r²SCAN predicts that a neutral vacancy on the Hg sublattice (site 2 of 2) in Hg3ZnSe4 (No. 121) (32-atom cell) has a theoretical largest energy gap near the Fermi level of 0.275 eV and a theoretical occupied-unoccupied gap of 0.000 eV.
r²SCAN predicts that a neutral Ti vacancy in Sr3Ti2AlO9 (P-3m1) (45-atom cell, from the pure elements) has a ΔE_f of 17.22 eV.
SG4 predicts that the (10-10) surface of Sc4Rh2CuZn (R-3m) (5.3 Å film) has a work function φ of 3.32 eV.
HSE06 gives a (110) slab of Cd2OS (No. 36) (7.0 Å film) (remark: doubtful: the cells may differ in a second way, such as a distortion that only some of them made, so their differences needn't come from the stated change) an ionization potential (IP) of 6.60 eV.
r²SCAN predicts that Al2SnTe (No. 122) has a V/N of 30.3 Å³/atom.
r²SCAN predicts that N on the O site (site 3 of 3) in KLaTi2O6 (No. 123) (1 in 24) has a unit-cell edge length a of 3.909 angstrom, a c-axis length of 7.877 angstrom, an average distance from the dopant site to its 2 nearest neighbors of 1.943 angstrom and a ΔV/V (per-atom volumes) of 0.625 %.
BEEF-vdW predicts that Ta on the Ga site in B2 CoGa (No. 221) (1 in 16) (remark: doubtful: it includes the strain energy of another functional's geometry) has an energy of substitution of -0.41 eV.
r²SCAN predicts that a (11-20) slab of Ir2CoZn (No. 160) (4.0 Å film) has a theoretical E_gap of 0.00 eV.
r²SCAN+D3(BJ) predicts that Ca2Bi2Te3SeBr2 (No. 8) (remark: doubtful: it includes the strain energy of another functional's geometry) has a ΔH_f of -1.24 eV atom⁻¹.
GGA-PBEsol predicts that TaMoSi2C4 (No. 156) has a C33 of 468.3 GPa, a C44 of 39.97 GPa, a VRH Poisson's ratio of 0.337, a longitudinal sound velocity v_l (polycrystalline) of 6.994 km/s, a transverse elastic wave velocity in the polycrystal of 3.468 km/s and a Debye temperature derived from elastic moduli of 510.4 K.
GGA-PBEsol predicts that Se on the Sb site (site 1 of 3) in Ga7As4Sb3 (No. 1) (1 in 6) (remark: doubtful) has an energy of substitution of -0.29 eV.
optB88-vdW gives PbSnO3 (lead metastannate) (No. 140) a ΔH_f of -1.52 eV atom⁻¹.
HSE06 predicts that a (110) slab of Hf2Pt3Pd (No. 99) (7.2 Å film) has a work function φ of 4.37 eV.
r²SCAN predicts that the (100) surface of Ta3Mo5 (I4/mmm) (9.0 Å film) has a specific surface energy of 2.95 J/m^2.
r²SCAN+rVV10 gives a nanosheet of MnCoTe2 (No. 115) (1 layer) (remark: doubtful: it includes the strain energy of another functional's geometry) a ΔH_f of -0.07 eV atom⁻¹.
r²SCAN+rVV10 predicts that a neutral vacancy on the S sublattice (next to 1 Ta and 2 Zr) in ZrTa2MoS8 (No. 25) (24-atom cell) (remark: doubtful) has a total spin moment m_s of the cell of 0.035 μ_B.